Calculated properties

With ωB97X-D3(BJ), we obtain for gaseous ScCl3(NCMe)⁺ (doublet, cation of: (acetonitrile)trichloroscandium) a maximum bond angle θ(Cl-Sc-N) of 115 °.